Computed values

cubic CsBaHgBi (F$\bar{4}$3m) was studied in hybrid DFT (HSE06), where its volumetric mass density equals 6.711 g/cm^3, its mean nearest-neighbour distance equals 3.794 Å, its unit-cell edge length a equals 8.762 Å and its average distance from the Cs site to its 8 nearest neighbors equals 3.794 Å.
LiTiHf2O6 (I4/m) was studied in DFT (r2SCAN), where its volumetric mass density equals 8.447 g/cm^3, its mean nearest-neighbour distance equals 1.926 Å, its unit-cell edge length a equals 5.243 Å, its c-axis lattice parameter equals 7.263 Å and its average distance from the Hf site to its 4 nearest neighbors equals 2.161 Å.
Y2Ni3RhB4C2 (C222) was studied in DFT (r2SCAN), where its volumetric mass density equals 6.526 g/cm^3, its mean nearest-neighbour distance equals 1.869 Å, its unit-cell edge length a equals 5.048 Å, its unit cell dimension b equals 10.47 Å, its c-axis lattice parameter equals 5.047 Å and its average distance from the Ni site to its 4 nearest neighbors equals 2.099 Å.
orthorhombic Cr$_{6}$FePd$_{5}$ (Immm) was studied in DFT-PBEsol (remark: doubtful), where its volumetric mass density equals 9.420 g/cm^3, its mean nearest-neighbour distance equals 2.564 Å, its unit-cell edge length a equals 3.744 Å, its unit cell dimension b equals 7.527 Å, its c-axis lattice parameter equals 11.26 Å and its average distance from the Pd site to its 8 nearest neighbors equals 2.644 Å.